| Crystal | System | Theory | Remark | CBM weight on layer 4 from the bottom [%] | CBM weight on layer 5 from the bottom [%] | CBM weight on layer 6 from the bottom [%] | CBM weight on layer 7 from the bottom [%] |
|---|---|---|---|---|---|---|---|
| AbA/BcB/CaC/AbA/BcB/CaC/AbA-stacked 7-layer WSe2 | sites lettered from the bottom, anions in capitals | rev-vdW-DF2 with spin-orbit coupling | not checked against measurements | 9 | 2 | 0.00 | 0.00 |
| 7-layer stack of H-MoTe2 in AbA BcB CaC AbA BcB CaC AbA stacking | sites lettered from the bottom, anions in capitals | HSE06 on r2SCAN+rVV10 geometries | not checked against measurements | 8 | 2 | 0.00 | 0.00 |